Compound, Case, Functional, Remark, Result
low-density amorphous structure of InGaZnO4 at 5.24 grams per cubic centimetre, "O atom (bonded to 3 In and 1 Zn; 3.64 Å from the defect) at an O vacancy holding one H (charge -1; as H on metal; the missing O was bonded to 2 Ga and 1 Zn; nearest metals Zn at 1.5 Å, Ga at 1.7 Å, Ga at 2.1 Å, In at 3.3 Å and In at 3.8 Å)", r2SCAN meta-GGA, "such values missed their lab check; a learned potential made the glass; metals trap two of the electrons, and in HSE06 such forms are almost never as stable as charge +1", quadrupole coupling C_Q of ¹⁷O 3.57 MHz; field-gradient asymmetry η 0.73
alpha-quartz silica, Ir(Si), HSE06 hybrid DFT, -, "distance from the Ir atom to its nearest neighbour, O (charge -1) 1.94 Å; displacement of the Ir atom from the lattice site (charge -1) 0.01 Å; distance from the Ir atom to its nearest neighbour, O (charge -2) 1.98 Å; displacement of the Ir atom from the lattice site (charge -2) 0.11 Å; distance from the Ir atom to its nearest neighbour, O (charge -3) 1.89 Å; displacement of the Ir atom from the lattice site (charge -3) 0.82 Å"